Simulation summary

Within r2SCAN, NiSnSb (0001) in R-3m, #166 (21.1 Å thick) is found to have a theoretical E_gap of 0.00 eV.